| compound | symmetry | functional | result |
|---|---|---|---|
| Nb5WSn2 | P-4m2, tetragonal | HISS+SOC | calculated band gap 0.00 eV |
| KYSTe | R3m, rhombohedral | r²SCAN | volume 30.4 Å³/atom |